{"compound": "VRu3Ge2", "space_group": "P4/mmm", "system": "(101) surface, 8.5 Å film", "method": "PET-OMat-S (machine-learned potential)", "surface energy [J m-2]": 1.84}
{"compound": "Sr3InAlSi2", "space_group": "Imm2", "system": "(010) surface, 9.5 Å film", "method": "HSE12s", "remark": "doubtful: it includes the strain energy of another functional's geometry", "surface energy [J m-2]": 0.80}
{"compound": "CaCu3O4", "space_group": "Pm-3n, No. 223", "system": "neutral calcium monovacancy, 32-atom supercell", "method": "r²SCAN", "density of states within about 0.4 eV of the Fermi energy [states/eV per atom]": 0.404}
{"compound": "Ca3ScAu4", "space_group": "P4/mmm, No. 123", "method": "TM", "density of states within about 0.4 eV of the Fermi energy [states/eV per atom]": 0.643}